DFT results

r²SCAN run on monoclinic AlAsO4 (No. 4) finished: hole effective mass along [010] = 1.6 m0, hole eff. mass (a direction) = 5.8 m0
r²SCAN run on tetragonal FeCu2SiS4 (No. 121) finished: in-plane (ab) hole effective mass = 6.0 m0, mh* along c = 6.1 m0
r²SCAN+U+rVV10 run on rhombohedral FeC4O4·2H2O (No. 148) finished: in-plane (ab) hole effective mass = 2.3 m0, mh* along c = 2.4 m0
r²SCAN+U run on rhombohedral HfMn3Ba4O12 (No. 166) finished: in-plane (ab) hole effective mass = 2.6 m0, mh* along c = 4.1 m0
r²SCAN+rVV10 run on Na4CdP2 (R-3m) finished: in-plane (ab) hole effective mass = 1.3 m0, mh* along c = 1.9 m0
r²SCAN+U+rVV10 run on monoclinic Ga2MnCl8 (No. 12) finished: hole effective mass at 17° from [10−1] = 7.4 m0, hole effective mass along [010] = 22 m0
r²SCAN+rVV10 run on monoclinic As2P (No. 8) finished: hole effective mass at 4° from the c axis = 0.19 m0, hole effective mass at 4° from the normal to the bc plane = 0.40 m0, hole effective mass along [010] = 1.7 m0
r²SCAN+U+rVV10 run on monoclinic Mn2CaCl6 (No. 12) finished: hole effective mass along [010] = 0.81 m0, hole effective mass at 19° from [101] = 15 m0, hole effective mass at 36° from [10−1] = 42 m0